{"formula": "RbAgZrSeS₂", "sg": "P2₁/m", "case": "gap: HSE06, wavelength: 589, thickness: 500", "xc": "r²SCAN", "theoretical EP at the smallest direct gap [eV]": 0.00}
{"formula": "Bi₂NiO₄", "sg": "P4/ncc", "case": "gap: G0W0, wavelength: 589, thickness: 500", "xc": "r2SCAN+rVV10", "theoretical EP at the smallest direct gap [eV]": 0.00}
{"formula": "Ca₁₂Ti₁₁H₂O₃₃", "sg": "P1", "case": "gap: HSE06, wavelength: 589, thickness: 500", "xc": "r2SCAN+U", "theoretical EP at the smallest direct gap [eV]": 0.01}
{"formula": "wurtzite boron phosphide", "case": "gap: HSE06, wavelength: 589, thickness: 500", "xc": "r²SCAN", "theoretical EP at the smallest direct gap [eV]": 0.89}
{"formula": "Y4HfNb2O12", "sg": "C2/m", "case": "gap: HSE06, wavelength: 589, thickness: 500", "xc": "r²SCAN", "theoretical EP at the smallest direct gap [eV]": 0.00}
{"formula": "RuOsSi₄", "sg": "Cmce", "case": "gap: HSE06, wavelength: 589, thickness: 500", "xc": "r²SCAN", "theoretical EP at the smallest direct gap [eV]": 0.00}
{"formula": "ScAlO3 perovskite", "sg": "Pnma", "case": "gap: G0W0, wavelength: 193, thickness: 500", "xc": "r²SCAN", "theoretical EP at the smallest direct gap [eV]": 0.00}
{"formula": "CsGa₄O(OH)₃F₈", "sg": "Cm", "case": "gap: G0W0, wavelength: 589, thickness: 500", "xc": "r²SCAN", "theoretical EP at the smallest direct gap [eV]": 0.25}